compound; symmetry; system; theory; remark; result
CaFAt; -; substitutional lutetium on the calcium site in a sheet, 1 out of 8; GAM; doubtful: the moment doesn't fit the electron count, so bands are partly filled on this k-mesh; "net spin magnetization integrated over the cell 0.778 Bohr magnetons; largest single-site spin moment (m_max) 0.334 Bohr magnetons"
hexagonal BaCrS3; P63/mmc; substitutional antimony on the chromium site, 1 out of 6; OFR2; doubtful: the result may owe much to the strain of another method's geometry; net spin magnetization integrated over the cell 9.035 Bohr magnetons
rhombohedral IrNi2AgO6; R3; substitutional cobalt on the nickel site (3-fold site), Co doping level: 12.5%; HSE06; doubtful; "net spin magnetization integrated over the cell 11 Bohr magnetons; largest single-site spin moment (m_max) 1.710 Bohr magnetons"
tetragonal RbCaH2F; P4/mmm; substitutional antimony on the calcium site, 1 out of 6; r2SCAN; -; "net spin magnetization integrated over the cell 0.998 Bohr magnetons; largest single-site spin moment (m_max) 0.249 Bohr magnetons"
orthorhombic Cu2CdSiS4; Pmn21; substitutional iron on the silicon site, 1 out of 4; r2SCAN; -; "net spin magnetization integrated over the cell 4 Bohr magnetons; largest single-site spin moment (m_max) 3.488 Bohr magnetons"
monoclinic Sn4Ge4S3Se5; Pm; substitutional antimony on the selenium site (site 4 of 5), 1 out of 10; r2SCAN+rVV10; doubtful; "net spin magnetization integrated over the cell 0.328 Bohr magnetons; largest single-site spin moment (m_max) 0.047 Bohr magnetons"
tetragonal Rb3IrO4; I4/mmm; substitutional chlorine on the oxygen site, Cl doping level: 25%; r2SCAN; -; "net spin magnetization integrated over the cell 1 Bohr magnetons; largest single-site spin moment (m_max) 0.409 Bohr magnetons"
cubic Fr2CuF6; Fm-3m; substitutional oxygen on the fluorine site, 1 out of 24; HSE06; -; "net spin magnetization integrated over the cell 7 Bohr magnetons; largest single-site spin moment (m_max) 1.502 Bohr magnetons"
tetragonal Cu2HgSnTe4; I-42m; substitutional bismuth on the tin site, 1 out of 4; GAM; doubtful; "net spin magnetization integrated over the cell 0.233 Bohr magnetons; largest single-site spin moment (m_max) 0.019 Bohr magnetons"
rhombohedral Ba4PtO6; R-3c; substitutional niobium on the platinum site, 1 out of 4; r2SCAN; -; "net spin magnetization integrated over the cell 1 Bohr magnetons; largest single-site spin moment (m_max) 0.258 Bohr magnetons"
Fe9PtNi2; P4/mmm; Ag substituting for Fe (next to 8 Fe), 1 in 18; PBEsol; doubtful: the cells may differ in a second way, such as a distortion that only some of them made, so their differences needn't come from the stated change; net spin magnetization integrated over the cell 45.13 Bohr magnetons
Li2Cu2TeO6; C2/m; Na substituting for Li, 1 in 8; PBEsol; -; "net spin magnetization integrated over the cell 0.000 Bohr magnetons; largest single-site spin moment (m_max) 0.554 Bohr magnetons"
Cd7Se2Te5; R3m; neutral H interstitial, 42-atom cell; HSE06; doubtful; "net spin magnetization integrated over the cell 0.500 Bohr magnetons; largest single-site spin moment (m_max) 0.043 Bohr magnetons"
tetragonal RhPd2; I4/mmm; substitutional ruthenium on the rhodium site, 1 out of 9; PBEsol; doubtful; net spin magnetization integrated over the cell 7.122 Bohr magnetons
tetragonal strontium hafnate; -; substitutional sodium on the strontium site, 1 out of 6; BEEF-vdW; -; "net spin magnetization integrated over the cell 0.983 Bohr magnetons; largest single-site spin moment (m_max) 0.077 Bohr magnetons"
chalcopyrite ZGP; I-42d; substitutional chromium on the zinc site, 1 out of 8; PBEsol; -; "net spin magnetization integrated over the cell 4 Bohr magnetons; largest single-site spin moment (m_max) 2.910 Bohr magnetons"